At the PBEsol level, Al₄La₃O₁₂Y in Im3̄m (at 12 GPa) shows an atomic volume of 10.0 Å³/atom.
According to PBE, BaCuO₃Sr in C2/m (C2/m order with 44% unlike pairs) has a density ρ of 5.700 g cm⁻³, a mean NN distance of 2.196 Å, a lattice parameter a of 13.60 Å, a unit-cell edge length b of 3.696 Å, a cell parameter along the c axis of 8.170 Å and a β angle of the conventional unit cell of 107.3 degrees.
At the HSE06 level, BaSrTi₂O₆ (BST50) in Amm2 (+3% uniaxial strain along [010]) shows a calculated bandgap of 3.18 eV. In experiments on Ba0.5Sr0.5TiO3 (alloy, Pm-3m), the optical gap is 3.05 eV (film, spin-coated at 5500 rpm on Si(100), annealed 850 C, reflectance Tauc plot).
At the LDA level, AsGaInP in Pmm2 (-0.75% biaxial strain in the (001) plane) shows a calculated direct gap E_g,dir of 0.329 eV.